Simulation summary

Task: estimate the the study of doping limits (r²SCAN+rVV10, against HSE06's band edges) result for CsZn4Ga3Al2Te3Se9 in No. 1.
Answer: p-type doping limit above the valence-band top 1.06 eV, n-type doping limit below the conduction-band bottom 1.19 eV and lower doping limit 1.06 eV

Q: What does the study of doping limits (r²SCAN, against HSE06's band edges) give for OsSbP in No. 14?
A: The p-type doping limit above the valence-band top is -0.40 eV and the n-type doping limit below the conduction-band bottom is -0.14 eV.